First-principles data

DFT (r2SCAN) run on MoTiN2 in P63/mmc finished: modulus of rigidity = 139 GPa, Young's modulus = 364 GPa
DFT (r2SCAN) run on Pd2Ca2Sb in Fdd2 finished: mean atomic volume = 23.1 A^3/atom